* tetragonal Zr3GeO8 (001) contacted by bcc niobium (100): r2SCAN+rVV10 with HSE06 band edges (remark: this method failed a lab check: a barrier's change between two metals on one substrate) φ_Bn 1.38 eV, φ_Bp 4.34 eV
* defect chalcopyrite zinc indium selenide (100) contacted by rhombohedral HgIn (10-14): r2SCAN+rVV10 with HSE06 band edges (remark: this method failed a lab check: a barrier's change between two metals on one substrate) φ_Bn 0.30 eV, φ_Bp 1.52 eV
* titanium monosilicide deposited on aluminum nitride (10-10): r²SCAN interfacial energy σ 1.96 J m⁻²
* crystalline Nb3AlN4/hafnium oxide, interfacial oxygen 7 nm⁻²: r²SCAN (remark: a learned potential made the glass; this method failed its lab check) metal gate effective work function 4.809 eV
* antimony/silica: r²SCAN (remark: a learned potential made the glass) metal gate effective work function 4.092 eV, vacuum work function of the separated metal slab 4.201 eV, unrelaxed work of adhesion 0.027 J m⁻²
* F-43m AlAs(110) on F-43m BeTe(110): HSE valence band offset E_v(AlAs) − E_v(BeTe) -0.30 eV
* Pmmn Ag3Sn(001) on P63/mmc Zr(10-11): r2SCAN+rVV10 work of separation 2.88 J m⁻², shortest nearest-neighbour distance across the interface 2.95 Å, Φ(Ag3Sn) − Φ(Zr) 0.56 eV
* trigonal hafnium disulfide (0001) grown on tetragonal rubidium tetrafluoroaluminate (100): r2SCAN+rVV10 work of separation 0.22 J m⁻², shortest nearest-neighbour distance across the interface 3.14 Å, interface dipole potential step ΔV 0.21 eV